Computed values

## Pd₃Co₂CuIn₆ (space group R-3)
LDA results
density of states within about 0.4 eV of the Fermi level: 0.611 states/eV per atom

## BiSb₃S₄O₄ (space group Amm2)
GGA-PBEsol results
formation energy: -0.8 eV per atom

## Ni₅SiAs (space group P4/mmm), [001] axis strained uniaxially by +1%
PET-OMat-S (machine-learned potential) results
volume: 12 Å³ per atom

## ZnS (space group R3m), biaxial ε_∥ = +3%, (0001) plane
LDA results
calculated band gap: 1.8 eV
measured: unstrained ZnS (phase not stated): band gap = 3.7 eV (0 K)

## Li₂MgCdP₂ (space group P-4m2)
MACE-MPA-0 (machine-learned potential) results
volume: 18 Å³ per atom

## MgCd₂S₂Te (space group P3m1), biaxial ε_∥ = +4.5%, (0001) plane
HSE results
remark: without LO-TO splitting
highest zone-center phonon: 296 cm⁻¹

## Ca₂PH (space group P-3m1)
LDA results
formation energy: -0.8 eV per atom

## SnSi₃S₈ (space group P-4)
PET-OMAD-S (machine-learned potential) results
mean lattice thermal conductivity at 300 K: 3.094 W/(m K)
lattice thermal conductivity across the c axis at 300 K: 3.270 W/(m K)
lattice thermal conductivity along the c axis at 300 K: 2.740 W/(m K)
mean lattice thermal conductivity at 300 K with a single isotope of each element: 3.126 W/(m K)

## MgCd₂Zn₂Se₅ (space group I-4m2)
optB88-vdW results
remark: doubtful: it includes the strain energy of another functional's geometry
formation energy: -0.8 eV per atom

## SiH₃Br (space group Cmc2₁), at p = 3 GPa
GW (G0W0@PBE) results
calculated smallest direct gap: 6.802 eV

## Ni₂CuSi (space group I4/mmm)
PET-OMat-S (machine-learned potential) results
shear modulus (Hill average): 58.26 GPa
Young's modulus (Hill average): 159.1 GPa
elastic constant C11: 242.8 GPa
elastic constant C12: 169.8 GPa
elastic constant C13: 179.3 GPa
elastic constant C33: 228.4 GPa

## LaYSe4 (space group C2/m)
GGA-PBEsol results
remark: doubtful: the cell and its end members may not have kept one structure
energy of mixing from LaSe2 and YSe2 in the C2/m structure: 21.77 meV/atom